First-principles data

[HSE06 with spin–orbit coupling] AlSb0.1875As0.8125/Ge heterostructure (substrate: Ge(110)) (remark: this method failed a lab check: barrier for electrons): electron barrier from the first layer into the second = 0.145 eV
[r2SCAN with HSE06 band edges] GaN(0001)–Rh2Sn interface (remark: this method failed its lab check): electron barrier = 1.28 eV, hole barrier = 1.87 eV
[r2SCAN+rVV10] Zn(0001) on TiN(110) (rock salt structure): work of separation = 2.22 J/m², work of adhesion (at most twice the metal's surface energy) = 1.15 J/m², contact angle = 0 degrees, spacing = 2.24 Å
[HSE06 with spin–orbit coupling] Cd0.1875Mg0.8125S0.3125Te0.6875/GaSb heterostructure (substrate: GaSb(110)) (remark: this method failed a lab check: barrier for electrons): electron barrier from the first layer into the second = -0.332 eV